First-principles data

compound  symmetry  case  theory  remark  result
TiVC2  P63/mmc  -  DFT-HSE06  -  mean density of states in a window of roughly ±0.2 eV centred on EF 0.498 states/eV per atom
Ag3Cu2  P4/mmm, tetragonal  (110) slab, 8.0 Å film  DFT-HSE06  -  mean density of states in a window of roughly ±0.2 eV centred on EF 0.257 states/eV per atom
NbW2MoS8  Pm, monoclinic  sheet, 2 layers  DFT-r2SCAN  -  mean density of states in a window of roughly ±0.2 eV centred on EF 0.280 states/eV per atom
Rh4Ni  Immm, orthorhombic  (001) slab, 13.2 Å film  DFT-PBEsol  -  mean density of states in a window of roughly ±0.2 eV centred on EF 1.746 states/eV per atom
SrPd2Si2  I4/mmm, tetragonal  (100) slab, 6.4 Å film  DFT-HSE06  -  mean density of states in a window of roughly ±0.2 eV centred on EF 0.355 states/eV per atom
LuBiO2  R-3m, rhombohedral  (11-20) slab, 5.1 Å film  mTASK  -  mean density of states in a window of roughly ±0.2 eV centred on EF 0.116 states/eV per atom
YCo2Ga2  P4/nmm  (100) surface, 4.0 Å film  DFT-r2SCAN  -  mean density of states in a window of roughly ±0.2 eV centred on EF 0.852 states/eV per atom
CaCuPtGe2  I-4m2, tetragonal  (100) slab, 8.4 Å film  DFT-HSE06  -  mean density of states in a window of roughly ±0.2 eV centred on EF 0.351 states/eV per atom
RhCo5Ni2  Pmmn, orthorhombic  (100) slab, 8.1 Å film  DFT-PBEsol  -  mean density of states in a window of roughly ±0.2 eV centred on EF 1.052 states/eV per atom; near-EF spin polarization -58.68 %; highest spin moment of any atom 1.849 μ_B
ordered Zr0.5Ti0.5Sb  P21, monoclinic  -  MS-PBEl  -  mean density of states in a window of roughly ±0.2 eV centred on EF 0.477 states/eV per atom
TiTaSn  I4/mmm  -  rVV10  -  mean density of states in a window of roughly ±0.2 eV centred on EF 0.702 states/eV per atom; C11 137.2 GPa; C12 137.9 GPa; C13 75.56 GPa; C33 240.2 GPa; C44 14.66 GPa
Pd2Ni2Zn3  R-3m  (10-11) surface, 3.5 Å film  DFT-PBEsol  -  mean density of states in a window of roughly ±0.2 eV centred on EF 0.515 states/eV per atom
YScCu2  P4/mmm, tetragonal  (110) slab, 4.7 Å film  DFT-HSE06  doubtful  mean density of states in a window of roughly ±0.2 eV centred on EF 0.737 states/eV per atom
Ti2NbZn  I4/mmm, tetragonal  (100) slab, 3.9 Å film  LDA (VWN)  -  mean density of states in a window of roughly ±0.2 eV centred on EF 1.367 states/eV per atom
Pd2GeSi  P4mm  (110) surface, 19.3 Å film  r2SCAN+rVV10  -  mean density of states in a window of roughly ±0.2 eV centred on EF 0.230 states/eV per atom
CaAu4Ag2  I4/mmm, tetragonal  (101) slab, 8.5 Å film  DFT-PBEsol  -  mean density of states in a window of roughly ±0.2 eV centred on EF 0.320 states/eV per atom
Co2AgCu2Al5  Cm, monoclinic  (010) slab, 6.0 Å film  DFT-HSE06  -  mean density of states in a window of roughly ±0.2 eV centred on EF 0.332 states/eV per atom
Zr4RuAlC2  P-6m2, hexagonal  -  OFR2  -  mean density of states in a window of roughly ±0.2 eV centred on EF 0.624 states/eV per atom
NbW2S3Te3  Cm, monoclinic  sheet, 1 layer  TASK  -  mean density of states in a window of roughly ±0.2 eV centred on EF 0.375 states/eV per atom
RuPt  R-3m, rhombohedral  -  DFT-HSE06  -  mean density of states in a window of roughly ±0.2 eV centred on EF 0.729 states/eV per atom; mean carrier speed at the Fermi energy 7.034 10⁵ m/s
Y5Ru4Ga  P4/mmm, tetragonal  -  DFT-r2SCAN  doubtful  mean density of states in a window of roughly ±0.2 eV centred on EF 0.623 states/eV per atom
ordered SnAs0.8P0.2  I4/mmm, tetragonal  (100) slab, 8.0 Å film  DFT-HSE06  doubtful  mean density of states in a window of roughly ±0.2 eV centred on EF 0.299 states/eV per atom
Mo3MnAl2C2  P3m1, trigonal  -  DFT-r2SCAN  -  mean density of states in a window of roughly ±0.2 eV centred on EF 0.453 states/eV per atom; near-EF spin polarization -19.61 %; highest spin moment of any atom 2.422 μ_B
Ag3CuIn  Pnma, orthorhombic  (100) slab, 13.9 Å film  r2SCAN+D3(BJ)-ATM  doubtful  mean density of states in a window of roughly ±0.2 eV centred on EF 0.317 states/eV per atom